Calculated properties

formula & space group & case & method & remark & result \\
\hline
C13H10N4Se5 & C2 & - & rVV10 & doubtful: the cells may differ in a second way, such as a distortion that only some of them made, so their differences needn't come from the stated change & mean electron effective mass 2.16 electron masses \\
TaPt2S3Se3 & Cm & biaxial ε_∥ = +1.2%, (100) plane & r2SCAN+D3(BJ) & - & density of states within about 0.2 eV of the Fermi level 0.492 states/eV per atom; energy relative to the unstrained cell 1.523 meV/atom; mean in-plane stress, positive in tension 0.952 GPa \\